Task: estimate the r2SCAN result for Al2TeS in P4/mmm.
Answer: density of states within about 0.2 eV of the Fermi level 0.329 states/eV per atom and mean Fermi velocity 8.826 10⁵ m/s

Q: What does BEEF-vdW give for antiperovskite Yb3AlC in Pm-3m?
A: The density of states within about 0.2 eV of the Fermi level is 1.622 states/eV per atom.

Task: estimate the PBEsol result for Ge<sub>2</sub>Pd<sub>5</sub>Sr in #71 (pressure: 9 GPa).
Answer: density of states within about 0.2 eV of the Fermi level 0.368 states/eV per atom

Q: What does WC give for Au<sub>3</sub>Cu in #59?
A: The density of states within about 0.2 eV of the Fermi level is 0.297 states/eV per atom and the energy relative to the Pm-3m structure is 12.27 meV/atom.

Task: estimate the SCAN result for Ge<sub>2</sub>PtTi<sub>6</sub> in #189.
Answer: density of states within about 0.2 eV of the Fermi level 0.917 states/eV per atom

Q: What does rev-vdW-DF2 give for Te<sub>2</sub>Zr in #186 (+2.4% [11-20] uniaxial strain)?
A: The density of states within about 0.2 eV of the Fermi level is 0.338 states/eV per atom, the energy relative to the unstrained cell is 3.086 meV/atom and the uniaxial stress, positive in tension is 1.391 GPa.

Q: What does HSE06 give for Al<sub>3</sub>Ir<sub>3</sub>Ni<sub>2</sub>Ti<sub>2</sub> in #99?
A: The density of states within about 0.2 eV of the Fermi level is 0.362 states/eV per atom.

Task: estimate the HSE06 result for HfNTa<sub>2</sub> in #129.
Answer: density of states within about 0.2 eV of the Fermi level 0.447 states/eV per atom, shear modulus (Hill average) 92.50 GPa, Young's modulus (Hill average) 244.5 GPa, elastic constant C11 302.5 GPa, elastic constant C12 187.7 GPa and elastic constant C13 174.2 GPa

Q: What does r2SCAN+rVV10 give for Re<sub>3</sub>TaTi in #42 (pressure: 5 GPa)?
A: The density of states within about 0.2 eV of the Fermi level is 0.548 states/eV per atom.

Task: estimate the r2SCAN result for NiW<sub>4</sub> in #87 (remark: doubtful: the average over energy may be far from the value at the Fermi level itself, and can even change the other way).
Answer: density of states within about 0.2 eV of the Fermi level 0.787 states/eV per atom

Q: What does vdW-DF2 give for VCo2Si3 in R3m (+1.5% uniaxial strain along [0001])?
A: The density of states within about 0.2 eV of the Fermi level is 0.426 states/eV per atom.

Task: estimate the r2SCAN result for CuHfTi in #129 (ε<sub>biax</sub> = +1.5% in the (110) plane, all other strains zero).
Answer: density of states within about 0.2 eV of the Fermi level 0.496 states/eV per atom and mean in-plane stress, positive in tension 4.082 GPa

Q: What does vdW-DF-cx give for Ca<sub>2</sub>HfIr<sub>4</sub>Zr<sub>3</sub> in #21?
A: The density of states within about 0.2 eV of the Fermi level is 0.702 states/eV per atom.

Q: What does PBEsol give for Au<sub>2</sub>MnSc in #123 (remark: not the ground state)?
A: The density of states within about 0.2 eV of the Fermi level is 0.869 states/eV per atom, the mean Fermi velocity is 4.117 10⁵ m/s, the spin polarisation near the Fermi level is -30.86 %, the largest spin moment on one atom is 3.712 μB and the orbital moment of the most magnetic element is 0.005 μB.

Q: What does PBEsol give for Ba<sub>2</sub>BrClCuO<sub>2</sub> in #107?
A: The density of states within about 0.2 eV of the Fermi level is 0.133 states/eV per atom.

Q: What does PBEsol give for Al<sub>3</sub>Ir<sub>2</sub>Pt in #123?
A: The density of states within about 0.2 eV of the Fermi level is 0.205 states/eV per atom, the shear modulus (Hill average) is 96.22 GPa, the Young's modulus (Hill average) is 253.0 GPa, the elastic constant C11 is 403.2 GPa, the elastic constant C12 is 114.8 GPa and the elastic constant C13 is 189.2 GPa.

Q: What does LDA give for La<sub>2</sub>NiO<sub>6</sub>V in #148 (pressure: 3 GPa)?
A: The density of states within about 0.2 eV of the Fermi level is 0.492 states/eV per atom, the spin polarisation near the Fermi level is -98.09 % and the largest spin moment on one atom is 1.280 μB.

Q: What does OFR2 give for FeNi<sub>3</sub>Pt<sub>4</sub> in #123?
A: The density of states within about 0.2 eV of the Fermi level is 1.144 states/eV per atom, the spin polarisation near the Fermi level is -53.37 % and the largest spin moment on one atom is 3.056 μB.

Task: estimate the SCAN+rVV10 result for GaNZr<sub>6</sub> in #148.
Answer: density of states within about 0.2 eV of the Fermi level 0.852 states/eV per atom

Task: estimate the AM05 result for CCaRu in #129 (pressure: 3 GPa).
Answer: density of states within about 0.2 eV of the Fermi level 0.496 states/eV per atom

Task: estimate the SCAN result for ScPd8 in I4/mmm.
Answer: density of states within about 0.2 eV of the Fermi level 1.029 states/eV per atom

Q: What does PBEsol give for LaOSe<sub>2</sub>Te in #129 (biaxially strained by +2.25% in the (001) plane)?
A: The density of states within about 0.2 eV of the Fermi level is 0.186 states/eV per atom and the mean in-plane stress, positive in tension is 3.688 GPa.

Q: What does r2SCAN give for CrIr<sub>6</sub>Ru<sub>2</sub> in #12 (ε<sub>biax</sub> = +1.6% in the (001) plane, all other strains zero)?
A: The density of states within about 0.2 eV of the Fermi level is 0.909 states/eV per atom, the energy relative to the unstrained cell is 17.63 meV/atom and the mean in-plane stress, positive in tension is 12.12 GPa.

Q: What does vdW-DF3-opt1 give for Y2Cr2Si3 in C2/m?
A: The density of states within about 0.2 eV of the Fermi level is 0.706 states/eV per atom.